Computed values

formula & space group & theory & volume [Å³ per atom] \\
\hline
In3 Rh2 & P-3m1 & r²SCAN & 19.2 \\
Al1 Ga3 N2 P2 & P3m1 & r²SCAN & 15.3 \\
Br1 F6 K1 & R-3m & r²SCAN & 14.9 \\
Al1 Ba1 Ga1 Po4 & I222 & HSE & 38.2 \\